Computed values

We ran r²SCAN+rVV10 on YSc<sub>3</sub>Rh<sub>4</sub>Te<sub>4</sub> (yttrium scandium rhodium telluride) (P-43m) and found that its atomic volume is 21.0 Å³/atom.
We ran r2SCAN on Pd<sub>9</sub>Zn<sub>3</sub>B (palladium zinc boride) (P-3m1) and found that its magnetic moment per atom is 0.00 μB per atom.
When SrTh<sub>3</sub>Al<sub>8</sub> intermetallic (Pmmn) is calculated with r2SCAN, the elastic shear modulus is 50 GPa and the Young modulus is 120 GPa.
We ran r²SCAN+rVV10 on AsCsSc<sub>2</sub>Se<sub>2</sub> (P6<sub>3</sub>/mmc) and found that its crystal density is 4.91 g cm⁻³, its E<sub>compound</sub> − E<sub>competing</sub> phases is 14 meV per atom and its cohesion energy is 4.71 eV/atom.
We ran r2SCAN on BiGa<sub>3</sub>Ge<sub>11</sub>TeZr<sub>8</sub> (Amm2) and found that its elastic shear modulus is 75 GPa and its Young modulus is 182 GPa.
We ran r2SCAN on NiO (P63mc) and found that its magnetic moment per atom is 0.00 μB per atom.
We ran r²SCAN+rVV10 on In<sub>12</sub>Sn<sub>5</sub>Te<sub>12</sub> (indium tin telluride) (I-43m) and found that its atomic volume is 36.0 Å³/atom.
We ran the study of adsorption in HSE06+D4 (starting from r²SCAN's structures) on the (100) face of BaYScTe<sub>4</sub> (barium yttrium scandium telluride) (Pnma) and found that its ΔE<sub>ads</sub>(CO) at the HSE06-D4 level is -0.74 eV.
When Sb2SiO5 (C2/c) is calculated with r2SCAN, the magnetic moment per atom is 0.00 μB per atom.
When Ir<sub>3</sub>Pd<sub>9</sub>Al<sub>8</sub>Bi<sub>4</sub> intermetallic (P-42m) is calculated with r2SCAN, the crystal density is 10.36 g cm⁻³, the cohesion energy is 4.71 eV/atom and the D(E<sub>F</sub>) is 0.319 per eV per atom.
We ran HSE06 on GeO<sub>6</sub>Si<sub>2</sub> (Pnma) and found that its calculated lowest direct bandgap is 6.00 eV.
When RbGaSe3 (C2/m) is calculated with HSE06, the calculated lowest direct bandgap is 2.32 eV.
When As<sub>6</sub>OS<sub>2</sub>Sn<sub>9</sub> (Cm) is calculated with r2SCAN, the magnetic moment per atom is 0.00 μB per atom.
When zirconium sesquioxide (P-4m2) is calculated with r2SCAN, the crystal density is 6.79 g cm⁻³, the cohesion energy is 7.36 eV/atom and the D(E<sub>F</sub>) is 0.133 per eV per atom.
We ran r2SCAN on ScNiSi<sub>2</sub> (scandium nickel silicide) (Cmcm) and found that its atomic volume is 14.0 Å³/atom.
We ran r²SCAN+U+rVV10 on Mn<sub>4</sub>O<sub>10</sub>PbSe (P1) and found that its K<sub>0</sub> is 63 GPa.
When MgNiIr intermetallic (Imma) is calculated with PBEsol, the ΔE<sub>f</sub> is -0.24 eV/atom.
When BiLi<sub>2</sub>S<sub>4</sub>Sb (Pmn2<sub>1</sub>) is calculated with HSE06, the calculated lowest direct bandgap is 2.35 eV.
We ran r2SCAN on CrNa<sub>6</sub>O<sub>8</sub> (P31m) and found that its calculated bandgap energy is 0.65 eV.
We ran r2SCAN on the (110) face of Mg<sub>5</sub>Pd<sub>4</sub>Sb<sub>4</sub> (magnesium palladium antimonide) (P-43m) and found that its ΔE<sub>ads</sub> of undissociated H<sub>2</sub> at the r²SCAN level is -0.13 eV.
When the (11-20) surface of InAlSbAs (R3m) is calculated with r²SCAN+rVV10, the valence band maximum below the vacuum level is 5.15 eV.
When MgBe2N2 (P-3m1) is calculated with G0W0 from r²SCAN, the calculated G0W0+SOC direct band gap is 7.38 eV and the smallest vertical gap minus band gap by single-shot GW including spin-orbit effects is 1.16 eV.
When Au<sub>3</sub>InSn intermetallic (Pmmn) is calculated with r2SCAN, the atomic volume is 21.3 Å³/atom.
When ordered Sr<sub>0.5</sub>Ca<sub>0.5</sub>O<sub>2</sub> (C2) is calculated with r²SCAN+rVV10, the ΔE<sub>f</sub> is -2.18 eV/atom.
We ran HSEsol on Mg6Cd6Sn12P23H (P1) and found that its calculated bandgap energy is 1.72 eV.
We ran r²SCAN+rVV10 on KTi3Sn2Sb3 (P6/mmm) and found that its atomic volume is 25.6 Å³/atom.
We ran r2SCAN on the (001) face of NaBeN (sodium beryllium nitride) (P4/nmm) and found that its surface formation energy is 0.09 J/m².
When TlCu<sub>4</sub>S<sub>3</sub> (thallium copper sulfide) (P4/mmm) is calculated with r2SCAN, the crystal density is 6.59 g cm⁻³, the E<sub>compound</sub> − E<sub>competing</sub> phases is 6 meV per atom, the cohesion energy is 3.61 eV/atom and the D(E<sub>F</sub>) is 0.45 per eV per atom.
We ran r2SCAN on rutile-type ruthenium oxide and found that its crystal density is 7.03 g cm⁻³, its cohesion energy is 5.19 eV/atom and its D(E<sub>F</sub>) is 0.38 per eV per atom. Measurements on RuO2 (P42/mnm) find a density of 6.97 g/cm³ (tetragonal, relative density) and a cohesive energy of 5.02 eV per atom (heats of formation).
When Co<sub>2</sub>GeSiTa<sub>2</sub> (P2<sub>1</sub>/m) is calculated with r2SCAN, the K<sub>0</sub> is 242 GPa.
We ran r2SCAN on helium in an interstitial position (He<sub>i</sub>) in orthorhombic sodium tantalum oxide (Pnma) and found that its difference in total cell magnetic moment (with minus without one interstitial He atom) is 0.00 μB.
We ran r²SCAN+rVV10 on Sn4TeSe3 (Cmc21) and found that its ΔE<sub>f</sub> is -0.42 eV/atom.